DFT results

With GGA-PBEsol, we obtain for Ba2CrNbS6 in Fm-3m (remark: not the ground state) a θ_D from elastic constants of 340.4 K.
With Hartree-Fock, we obtain for Al5Ga2As2Sb5 in R3m a θ_D from elastic constants of 350.9 K.
With GGA-PBEsol, we obtain for AgYNa2I5Br in P1 a θ_D from elastic constants of 100.2 K.
With HSE06, we obtain for Lu2CuAl3 in Cm a θ_D from elastic constants of 341.4 K.